Formula  Symmetry  Case  Functional  Remark  Result
Si₄O₅N₂ on (001)-oriented Si  -  Si dangling bond (backed by three Si, a centre of the Pb family) near the interface, 0.9 Å into the Si from interface 1, total charge +1, reaction: Si-H + H on an anion → bare Si + H2  r2SCAN  one path at one site in one model; the H2 is bound to the site; the same calculation in HSE06 missed its lab check  activation barrier in the forward direction 0.99 eV; reverse reaction barrier 0.24 eV; reaction energy 0.75 eV
Mo(NH)F₆_ads → MoF₆_ads + NH_ads on Mo₂N(001) (β phase, Mo/N surface termination)  -  -  r²SCAN+rVV10//rev-vdW-DF2  the same calculation in rev-vdW-DF2 missed its lab check; may include the slab's own magnetism  activation energy (Ea) relative to the adsorbed reactant state 0.55 eV
non-polar orthorhombic (Pbcn) HfO2 with Sr on 3.12% of the cation sites and compensating vacancies on 1.56% of the O sites  -  clamped to the polar phase's (001) plane at -1% biaxial strain, in its own lowest orientation, one quasi-random Hf31SrO63 cell  r²SCAN+rVV10  not checked against measurements  shortest axis of the pseudocubic unit cell 4.972 Å; intermediate axis length of the pseudocubic unit cell 5.191 Å; max(apc, bpc, cpc) 5.618 Å
SiC  P6₃mc  cleavage along a (0001) plane decorated with H interstitials, 4H phase, planar H concentration 24.4 at./nm², i.e. 2 per primitive surface unit cell, electrically neutral cell, plane spacing d = 1.89 Å at the cut, Si termination facing C termination  PBEsol on rescaled r²SCAN geometries  not checked against measurements; may depend on the slab's thickness; the guests by themselves already part the crystal  relaxed ΔW_sep per H atom (bulk-to-surface E_seg, negative if embrittling) -1.88 eV; relative change in relaxed work of separation with respect to the pure crystal -99.0 %; relaxed work of separation W_sep (both surfaces combined) 0.074 J/m²
BAs  F4̄3m  undissociated screw dislocation, Burgers vector 1/2⟨110⟩, line along ⟨110⟩, core structure: glide set, reconstructed with a double period, dipole array with cores 17 Å apart  dielectric-dependent r²SCAN hybrid on r²SCAN geometries  not checked against measurements  dislocation energy per unit length, including core and elastic contributions 1.511 eV/Å
clean (110) surface of tungsten  -  Mo(CO)6 adsorbed on a full inhibitor layer of (dimethylamino)trimethylsilane (bound by SiMe3(NMe2) → SiC5H14N* + ½ H2; 2.0 per nm²), less one molecule per cell,, lateral cell area: 1.48 nm²  transition-state theory on r²SCAN+rVV10  not checked against measurements; with estimated vibrations  Arrhenius activation energy Ea,des for desorption of the intact molecule, T = 250 °C 0.73 eV; base-10 logarithm of the Arrhenius A factor for non-dissociative desorption in s⁻¹ at 250 °C 19.5; common logarithm of k_des in s⁻¹ for the molecularly adsorbed species leaving intact at 150 °C 10.8; common logarithm of k_des in s⁻¹ for the molecularly adsorbed species leaving intact at 250 °C 12.5
monoclinic P21/c HfO₂ doped with 50% Zr on the cation sites  -  zero stress, one Hf₁₆Zr₁₆O₆₄ special quasirandom structure (SQS)  r2SCAN  not checked against measurements  ΔE vs. Pca2_1 -55.8 meV per formula unit
disordered RuO₂ layer on Ru(0001), with 3.8 OH per nm² (a model of ruthenium's native oxide)  -  reaction O-H* + Ru(tmm)(CO)3 → O-Ru(CO)3(tmm·H)* (Ru(tmm)(CO)3 = tricarbonyl(trimethylenemethane)ruthenium) at a full inhibitor layer of (dimethylamino)trimethylsilane (bound by SiMe3(NMe2) + H* → SiC3H9* + C2H7N; 2.5 per nm²), less one molecule per cell,, in-plane cell area 1.57 nm², pressure of the gas 10 Pa  transition-state theory on rev-vdW-DF2//r²SCAN+rVV10  not checked against measurements; its electronic state is in doubt; one patch of a glass that a learned potential made; other bonds change too; the product can fall back, so it assumes a further step that takes 1 s; with estimated vibrations  common logarithm of the net per-site reaction rate in s⁻¹ at 150 °C, competition from other reactions ignored -17.2; common logarithm of the net per-site reaction rate in s⁻¹ at 250 °C, competition from other reactions ignored -16.6; common logarithm of the net per-site reaction rate in s⁻¹ at 350 °C, competition from other reactions ignored -16.2
AlMeCl2 adsorbed on bare Mo(110)  -  coverage 0.89 per nm², intact  r²SCAN+rVV10  at best metastable, as a reacted form is lower in r2SCAN+rVV10  shortest bond length between an Al atom of the adsorbate and an Mo atom of the surface 2.63 Å; shortest bond length between an Cl atom of the adsorbate and an Mo atom of the surface 2.54 Å; largest Al-Cl bond length change upon adsorption 0.359 Å; largest Al-C bond length change upon adsorption 0.023 Å; largest C-H bond length change upon adsorption 0.003 Å
O at the Σ13 (314̄0)[0001] symmetric tilt grain boundary in hcp Ru  -  replacing the most tightly squeezed ruthenium atom, one solute atom for every 0.83 nm²  r2SCAN  this method missed its lab check; the solute relaxes over 1 Å off that site  ΔE_seg from a bulk Ru interstitial site (negative = attractive) -0.98 eV
α-GeTe  R3m  interstitial Ag  DD-RSH-CAM  a lower state may be missing; this method missed its lab check  maximum stable charge state, q_max 1 e; lowest value of q among the stable charge states -1 e
elementary step CNC(CH₃)(O)NC* + * → CNC(CH₃)NC* + O* on Rh(111)  -  -  harmonic transition-state theory on optB88-vdW//rev-vdW-DF2  the same calculation in rev-vdW-DF2 missed its lab check on barriers  log10(kf/s⁻¹) at 200 °C 11.0; log10(kf/s⁻¹) at 300 °C 11.3; log10(kf/s⁻¹) at 400 °C 11.6; common logarithm of the rate constant of the back reaction in s⁻¹ per site, at 300 °C and unit coverages -1.2
a-SiO₂ with a surface OH coverage of 4.1 per nm²  -  reaction O-[C3H9Si]* + MoOCl4 → O-MoCl4(O[C3H9Si])* at a full inhibitor layer of (dimethylamino)trimethylsilane (bound by SiMe3(NMe2) + H* → SiC3H9* + C2H7N; 2.8 per nm²), in-plane cell area 1.45 nm², pressure of the gas 10 Pa  transition-state theory on HSE06-D3(BJ)//r²SCAN+rVV10  not checked against measurements; one patch of a glass that a learned potential made; the slab has a lower form; with estimated vibrations  Arrhenius activation energy Ea with the adsorbed state as initial state, T = 400 °C 2.05 eV; log10(k/s⁻¹) from the adsorbed state at 400 °C -3.7; log10 of the rate constant of the reverse reaction in s⁻¹ at 400 °C 1.7; log10(r_fwd / s⁻¹) per site at 400 °C, reverse reaction neglected -12.5
Al(EtCp)I2 adsorbed on Al/Ir-terminated IrAl(110)  -  -  rev-vdW-DF2  -  ΔE_ZPE upon adsorption -0.02 eV; sum of net atomic Bader charges over the adsorbate -0.13 e; work-function difference between the surface with and without the adsorbate, one adsorbate per 1.79 nm² -0.26 eV; highest harmonic wavenumber of the adsorbate 3057 cm^-1
single Mo adatom on the Co(0001) surface whose outermost layer is one-quarter Ti  -  -  r²SCAN+rVV10  this method missed its lab check on metal adatoms; the added element's arrangement is assumed  energy change on adsorbing an isolated atom on the surface (negative if bound) -4.171 eV
non-crystalline InGaZnO₄ formed by cooling at 270 kelvin per picosecond  -  O atom (bonded to 2 In, 1 Ga and 1 Zn; 2.81 Å from the defect) at an O vacancy (charge +2; the missing O was bonded to 1 In, 1 Ga and 1 Zn; nearest metals Zn at 2.0 Å, In at 2.3 Å, Ga at 2.5 Å, Zn at 3.1 Å and In at 3.3 Å)  r2SCAN  not checked against measurements; a learned potential made the glass; without the cell's charged background, about 0.2 eV higher per unit of positive charge; with the core hole its sign may differ  O 1s binding energy shift in the initial-state approximation, relative to the O mean in the pristine film 0.55 eV; initial-state oxygen 1s core-electron binding energy minus that of the same atom without the defect 0.29 eV
freestanding (001)-oriented monoclinic Hf₀.₅Zr₀.₅O₂ (P21/c) thin film with a thickness of 6 cation layers  -  alternating planes of hafnium and zirconium, uptake of 1 H₂O per 27 Å² cell on each face  r²SCAN+rVV10  not checked against measurements; sensitive to the arrangement of H  average bond length of 2-fold coordinated O at the surface with the higher vacuum level 1.99 Å; avg. O Bader charge (bound to 2 cations, higher-E_vac face) -1.24 e; average bond length of 3-fold coordinated O at the surface with the higher vacuum level 2.12 Å; avg. O Bader charge (bound to 3 cations, higher-E_vac face) -1.33 e; average bond length of OH bonded to 2 cations on the surface with the higher vacuum level 2.17 Å; mean QTAIM charge of OH bonded to 2 cations at the surface with the higher vacuum energy level -0.69 e
H-terminated Si(100)-(2×1) (one H per dimer atom)  -  ordered monolayer of the alkene C8H3F5 (Si-H* + R-CH=CH2 → Si-CH2CH2R*, R = pentafluorophenyl), 3.38 molecules per square nanometre, with 2 in the computational cell  rev-vdW-DF2  this kind of calculation missed its lab check; such changes were mostly too negative  work function shift relative to the uncoated surface, from the vacuum potential step in the absence of band bending 0.87 eV
surface decomposition of SiBrI₂* to SiBrI* + I* on the Si termination of TiSi₂(111) in the C54 phase  -  -  RPBE//rev-vdW-DF2  not checked against measurements  reaction energy for separately adsorbed reactants and products -0.22 eV
adsorbate-free rutile-type TiO₂(110)  -  reaction Ti* + 2 Al(CH3)3(g) → [2 Al in Ti's place, with 2 CH3 adsorbed]* + Ti(CH3)4(g) at a top Ti atom (originally bonded to 5 O), lateral cell area of 1.15 nm²  RPBE//r²SCAN+rVV10  not checked against measurements; a state may be metastable; sensitive to the slab's thickness; the new atom lies far from the old one's site  energy change of the conversion reaction -0.51 eV
In-Ga-Zn oxide (amorphous, 4:2:3 metal atomic ratio)  -  In atom (bonded to 6 O; 2.34 Å from the defect) at interstitial H (charge -1; as a hydroxyl; nearest metals In at 2.3 Å, Zn at 2.5 Å, In at 2.6 Å, Zn at 2.8 Å and In at 2.9 Å)  r2SCAN  not checked against measurements; a learned potential made the glass; metals trap two of the electrons, and in HSE06 such forms are almost never as stable as charge +1; includes a lasting rearrangement of the glass; without the cell's charged background, about 0.2 eV higher per unit of positive charge; with the core hole its sign may differ  In 1s binding energy shift in the initial-state approximation, relative to the In mean in the pristine film -0.32 eV; initial-state indium 1s core-electron binding energy minus that of the same atom without the defect -0.04 eV
WF₆ on the bare p(2×2)-reconstructed Ge(100) surface with buckled dimers  -  non-dissociative adsorption, θ = 0.78 nm⁻²  r²SCAN+rVV10  partly dissociated, with a bond stretched by over 18%  adsorbate charge state from Bader charge analysis (net charge, electron gain negative) -0.74 e; vacuum level shift ΔE_vac due to adsorption 0.75 eV
a-Si₃N₄ with 4.3 NH₂/nm² and 4.3 NH/nm²  -  reaction [C2HN3]H* + RuO4 → [C2HN3]ORuO2(OH)* at a full inhibitor layer of 1,2,4-triazole (bound by triazole + NH2* → C2H2N3* + NH3; 3.4 per nm²), less one molecule per cell,, lateral cell area: 1.16 nm²  r²SCAN+rVV10  not checked against measurements; its edge-sharing tetrahedra may be unusually reactive; one patch of a glass that a learned potential made; the slab has a lower form  ETS relative to the separated reactants 0.52 eV; surface reaction barrier starting from the adsorbed state 1.15 eV; reaction energy with the products still adsorbed, referenced to the separated reactants -1.54 eV
amorphous InGaO_x (In/Ga = 1/1)  -  Ga atom (bonded to 4 O; 2.80 Å from the defect) at an O vacancy holding one H (charge +1; as H on metal; the missing O was bonded to 1 In and 2 Ga; nearest metals Ga at 1.7 Å, In at 2.2 Å, Ga at 2.8 Å, In at 3.4 Å and Ga at 3.6 Å)  r2SCAN  such values missed their lab check; a learned potential made the glass; includes a lasting rearrangement of the glass  ⁷¹Ga C_Q -27.5 MHz; ηQ 0.28
rock salt-type GaN:Mg,Si (8.33% Mg, 8.33% Si, relative to all cations)  -  zero stress, one Ga₄₀Mg₄Si₄N₄₈ special quasirandom structure (SQS)  HSE06 on r²SCAN+rVV10 geometries  the same calculation in r2SCAN+rVV10 missed its lab check  energy relative to the wurtzite phase 817.6 meV per formula unit
SiH₃–GeH₃ in aqueous solution  -  before the bond indicated by the dash is attacked  B3LYP-D4/C-PCM  -  Si–Ge(leaving group) distance 2.390 Å
reaction Ir(EtCp)* → Ir* + (EtCp)* on Ir(211)  -  -  rev-vdW-DF2  the saddle has no imaginary mode on a rigid slab; the barrier may be too low, as DFT didn't follow the whole path; a much lower path may exist  dTS(Ir-C), breaking bond 2.45 Å; q_Bader(ads) at the TS -0.15 e; zero-point energy correction to the forward activation energy -0.13 eV
bixbyite In₂O₃  Ia3̄  Ga-for-In substitution, charge +1, spin 1/2, on the In site with 6 O at a mean 2.18 Å, about C1 symmetry, nucleus: In with 6 O at 2.12 to 2.32 Å, 4.85 Å from the atom with the most spin  r²SCAN on HSE06 geometries  -  CQ(¹¹⁵In) -96.5 MHz; spin density integrated over the atom's Voronoi cell 0.000 electrons
clean (0001)-oriented α-Al₂O₃ surface  -  surface O atom (bonded to 5 Al; 2.2 Å below the adsorbate-free surface's top heavy atom) beside reacted ZnEt2 (split into C2H5Zn (on O) and C2H5 (on Al)), adsorption density 0.73 nm⁻²  HSE06 ΔSCF on r²SCAN+rVV10 geometries  its lab check passed, but had no case like this; other products may be lower  O 1s core-electron binding energy (CEBE) from the adsorbate-free substrate's vacuum level on a scale anchored to one measured line 535.61 eV; oxygen 1s core-electron binding energy shift (ΔCEBE) from the same level in the substrate 0.37 eV
the gas-phase reaction Sn(tBu)(NMe2)3 + NH3 → Sn(NH2)(NMe2)3 + isobutane  -  -  PBE0-D3(BJ)  not checked against measurements; the barrier from the reactants' complex may be much higher  HTS − ΣH(separated reactants) at 298 K, one step 177.8 kJ mol⁻¹; entropy change from separated reactants to the transition state of one step (298 K, 1 bar) -156 J/(mol K)
gas-phase dissociative electron attachment e⁻ + SiF3(dmp) → SiF2(dmp)⁻ (rearranged) + F  -  dmp: 3-dimethylaminopropyl  ωB97M-V//ωB97X-D3(BJ)  not checked against measurements  thermodynamic threshold energy at 0 K 5.50 eV
CoAl  Pm3̄m  self-supporting film (orientation (110), thickness 0.8 nm), slab of 4 atomic layers, ordered N adlayer (8.9 atoms/nm²) on the top surface, 300 K, transport along [001]  PBEsol  not checked against measurements; the adsorbed layer is unstable against desorbing as molecules  G_ball/W 5.68 G₀/nm; ballistic conductance normalised to cross-sectional area 0.551 ×10¹⁵ S/m²; ballistic conductance per unit area relative to bulk 1.13; relative conductivity σ/σ_bulk (constant-τ approximation, same τ for both) 0.546; ballistic conductance relative to the clean film along the same crystal direction 0.597